Calculated properties

Formula & Space group & Case & Functional & Calculated bandgap [eV] \\
\hline
Pb$_{2}$Cd$_{2}$SeTe$_{3}$ & I4/mmm & - & HSE06 & 0.00 \\
SrCa$_{3}$Ru$_{2}$Ga$_{2}$ intermetallic & Cm & +1.12% shear, axes [010] and [100] & HSE06 & 0.00 \\
TiCr2 & Fd-3m & - & HSEsol & 0.00 \\
Ca$_{2}$CrO$_{4}$ (calcium chromium oxide) & I4/mmm & spin-unpolarized & MS1 & 0.00 \\